1. zincblende SiGe (F-43m), germanium vacancy, an ordered alloy, charge -3, spin 1/2, about C2v symmetry, nucleus: Ge with 4 Si at 2.40 to 2.47 Å, 2.47 Å from the atom with the most spin, mean of 4 alike: r2SCAN on HSE06 geometries (remark: a lower, rearranged state exists; the state is in doubt; the isotropic part lacks core polarization) isotropic ⁷³Ge hyperfine coupling a -2.67 MHz, axial ⁷³Ge hyperfine coupling b (A∥ = a + 2b) -0.31 MHz